tetragonal CuRu4Sc5 [P4/mmm] by r2SCAN -> shear modulus 57.3 GPa, Young's modulus 151 GPa, Poisson ratio 0.31, density 7.00 g/cm³, hydrostatic bulk modulus 135 GPa, universal anisotropy index 0.41
tetragonal Ag13Mg3 [P4mm] by r2SCAN -> shear modulus 32.3 GPa, Young's modulus 86.7 GPa, Poisson ratio 0.34, density 8.80 g/cm³, hydrostatic bulk modulus 92.0 GPa, universal anisotropy index 1.5
Ag2RuO4 [C2/m] by r2SCAN -> shear modulus 38.2 GPa, Young's modulus 103 GPa, Poisson ratio 0.35, density 7.16 g/cm³, hydrostatic bulk modulus 99.7 GPa, universal anisotropy index 1.9
tetragonal Co2TbB2 [I4/mmm] by r2SCAN -> shear modulus 113 GPa, Young's modulus 274 GPa, Poisson ratio 0.21, density 8.41 g/cm³, hydrostatic bulk modulus 151 GPa, universal anisotropy index 0.37
tetragonal La2AsP [P4/mmm] by r2SCAN+rVV10 -> shear modulus 46.6 GPa, Young's modulus 116 GPa, Poisson ratio 0.24, density 5.57 g/cm³, hydrostatic bulk modulus 74.8 GPa, universal anisotropy index 0.70
hexagonal hydrogen [P63/mmc] by r2SCAN+rVV10 -> shear modulus 0.8 GPa, Young's modulus 1.6 GPa, Poisson ratio 0.05, density 0.13 g/cm³, hydrostatic bulk modulus 0.6 GPa, universal anisotropy index 0.52 [lab value: H (solid, P63/mmc): bulk modulus = 0.2 GPa; H2 (solid, P63/mmc): density = 0.0865 g/cm³ (13.803 K, solid at triple point)]
triclinic Tm2(C2O4)3·6H2O [P-1] by r2SCAN+rVV10 -> shear modulus 17.4 GPa, Young's modulus 45.6 GPa, Poisson ratio 0.31, density 3.32 g/cm³, hydrostatic bulk modulus 33.2 GPa, universal anisotropy index 3.1
orthorhombic V2SrO4 [Pmmn] by r2SCAN+U -> shear modulus 57.9 GPa, Young's modulus 151 GPa, Poisson ratio 0.30, density 4.66 g/cm³, hydrostatic bulk modulus 126 GPa, universal anisotropy index 1.4
orthorhombic GaCo3V2 [Cmmm] by r2SCAN -> shear modulus 109 GPa, Young's modulus 275 GPa, Poisson ratio 0.27, density 8.04 g/cm³, hydrostatic bulk modulus 195 GPa, universal anisotropy index 0.40
BaHf(AsO4)2 [P-3] by r2SCAN -> shear modulus 29.0 GPa, Young's modulus 68.4 GPa, Poisson ratio 0.18, density 5.30 g/cm³, hydrostatic bulk modulus 34.6 GPa, universal anisotropy index 0.93
hexagonal GaAuZr [P-6m2] by r2SCAN -> shear modulus 70.1 GPa, Young's modulus 180 GPa, Poisson ratio 0.28, density 10.7 g/cm³, hydrostatic bulk modulus 136 GPa, universal anisotropy index 0.17
tetragonal GaNi9Ti2 [P4/mmm] by r2SCAN -> shear modulus 101 GPa, Young's modulus 260 GPa, Poisson ratio 0.29, density 8.52 g/cm³, hydrostatic bulk modulus 211 GPa, universal anisotropy index 0.81